r²SCAN, Reuss's bound at 300 K run on La2Zr2O7 pyrochlore finished: r2SCAN Reuss-averaged bulk modulus at 300 K = 163 GPa [experiment: bulk modulus 171 GPa (pyrochlore, 298 K, value for fully dense material, ultrasonic pulse-echo)]
diode avalanche simulation with ionisation coefficients from HSE06-matched PBE bands and PBE phonons run on 0.64 µm, 1×10¹⁵ cm⁻³ doped Ga4As3P layer finished: breakdown voltage = 25.5 V
LDA run on slab of Si(111) (surface site fractions ⅔ I and ⅓ F, lattice strain −3%) (remark: counted from the hydrogen-terminated face) finished: surface stress change = -0.936 N/m
r²SCAN+rVV10 run on LuTcO5 (I-4, #82) finished: magnetization M = 0.00 Bohr magnetons per atom
r²SCAN+rVV10 run on LaMg3(110) surface (Fm-3m, #225) finished: workfunction = 3.65 eV
effective-mass theory with HSE06 parameters and dopant level run on +0.5%-strained Si with [B] = 1.5 × 10¹⁴ cm⁻³ (remark: the next with an even envelope) finished: next-level splitting = 26.5 meV
r²SCAN+rVV10 run on Li2CdCl4 (Pbam, #55) finished: magnetization M = 0.00 Bohr magnetons per atom
r²SCAN+rVV10 run on ThPd2GeSi(112) surface (I4mm, #107) finished: surface formation energy = 1.67 J/m^2
r²SCAN+rVV10 run on PaAsSe(001) surface (P4/nmm, #129) finished: surface formation energy = 0.58 J/m^2
HSE06+D3 run on Li2PdCl6 (R-3, #148) finished: static dielectric constant ε_0 = 5.9
the Bethe-Salpeter equation (on r²SCAN's bands) run on ZrNF (P2_1/c, #14), gap: HSE06 finished: Bethe-Salpeter binding energy E_b of the first singlet exciton = 0.430 eV, energy offset ΔE of the lowest optically bright exciton from the lowest singlet state = 0.000 meV, total oscillator strength f_tot of the first bright exciton = 0.28 per nm³, oscillator strength f of the lowest-energy bright exciton, maximized over light polarization = 0.8 per nm³, energy of the lowest singlet exciton relative to the lowest triplet = 83.3 meV
r²SCAN+rVV10, calibrated run on Na2BaSnTe4 (I-42m), element: Sn finished: ¹¹⁹Sn Mössbauer isomer shift = 1.80 mm/s